Computed values

crystal  space group  system  method  remark  result
RuCo6(100)  C2/m  film thickness 11.7 Å  PBEsol  -  density of states within about 0.2 eV of the Fermi energy 1.504 states/eV per atom; spin polarization near the Fermi level -34.91 %; maximum local spin moment 1.733 μ_B
ordered Ta3Ge0.5Si0.5  Pm-3  In_Si, 1-in-4 replacement  r2SCAN  -  substitution energy 1.29 eV
Nb3Sn(111)  Pm-3m  film thickness 9.6 Å  PBE  doubtful: the k-mesh, or the interpolation on it, may be too coarse  density of states within about 0.2 eV of the Fermi energy 1.129 states/eV per atom
AlAs(110)  -  film thickness 6.1 Å  PBE  -  mean nearest-neighbour distance 2.468 Å; vertical distance between the film's topmost and bottommost nuclei 4.505 Å; minimum interatomic distance 2.453 Å
Sn4S5Se3  -  sheet  HSE06  doubtful  valence band maximum below the vacuum level 6.71 eV
Ti2Nb2C3N  I4/mmm  -  PBE  doubtful: it includes the strain energy of another functional's geometry  E_mix (ref. TiNbN2 and TiNbC2, both P4/mmm) -38.63 meV per atom
MnPS3  C2/m  sheet, 2 layers  LDA  not the ground state  net spin moment 0.97 μ_B/atom
Y2Lu2SO5  C2  -  r2SCAN  -  ΔH_f -3.53 eV/atom